Simulation summary

We ran PBEsol on CaLa2P (11-20) (space group R-3m, #166) (slab thickness = 6.0 Å) and found that its surface energy σ is 0.83 J/m².
When Sc5AsSe5 (space group C2/m, #12) is calculated with mBEEF (remark: doubtful: it includes the strain energy of another functional's geometry), the ΔHf is -1.77 eV per atom.
When ScMnPb (space group P-62m, #189) is calculated with r2SCAN, the net magnetization is 1.04 μB/atom.
We ran PBEsol on a neutral tellurium vacancy (site 5 of 7) in Cd2Hg2Zn3Te7 (space group Cm, #8) (42-atom cell, μi = μi(pure element)) and found that its ΔEf is 1.67 eV.
When an oxygen substitutional on fluorine in LiSrCuF6 (space group P312, #149) (1 of 18 replaced) is calculated with r2SCAN, the net spin magnetic moment per cell is 7 Bohr magnetons and the max. atomic spin moment ms is 1.238 Bohr magnetons.
When MgPdAu6 (100) (space group I4/mmm, #139) (slab thickness = 4.0 Å) is calculated with HSE06, the calculated band gap is 0.00 eV.
We ran PBEsol on a neutral Pt vacancy (8-fold site) in Ca2Pt3InGa4 (space group P-4m2) (30-atom cell) and found that its DOS near EF (about ±0.4 eV) is 0.460 states/eV per atom.
When Mn3Rh2Pt (space group P-3m1, #164) is calculated with PBEsol, the incompressibility is 200 GPa.
When TiVO4 (space group I41md, #109) is calculated with PBEsol+SOC, the net magnetization is 0.17 μB/atom.
We ran LDA on Ni10AlGaAs2 (space group I4/mmm, #139) (remark: doubtful: it includes the strain energy of another functional's geometry) and found that its excess enthalpy over a mechanical mixture of P4/mmm Ni5GaAs and P4/mmm Ni5AlAs is 0.882 meV atom⁻¹.
When an arsenic substitutional on selenium (next to 1 Mg and 3 Zn) in Mg3Cd2ZnSe6 (space group P3m1, #156) (1 of 24 replaced) is calculated with HSE06, the calculated width of the largest electronic gap close to EF is 1.134 eV, the calculated gap between the highest occupied and lowest unoccupied levels is 0.771 eV, the net spin magnetic moment per cell is 1 Bohr magnetons and the max. atomic spin moment ms is 0.322 Bohr magnetons.
When SiGe3S8 (space group P1, #1) is calculated with HSE06+D3(BJ) (remark: doubtful: it includes the strain energy of another functional's geometry), the excess enthalpy over a mechanical mixture of P21/c SiS2 and P21/c GeS2 is 0.705 meV atom⁻¹.
We ran HSE06 on Nb2Si3C5 (space group P3m1, #156) and found that its DOS near EF (about ±0.4 eV) is 0.258 states/eV per atom.
We ran N12 on a gold substitutional on tungsten in ε-W2C (1 of 18 replaced) and found that its substitution energy E_sub is 2.98 eV.
We ran PBEsol on a neutral titanium vacancy in TiNi6Zn (space group P4/mmm, #123) (32-atom cell, μi = μi(pure element)) and found that its ΔEf is 4.26 eV.
When a chromium substitutional on titanium in Ti2AlC MAX phase (1 of 16 replaced) is calculated with r2SCAN, the substitution energy E_sub is 1.58 eV.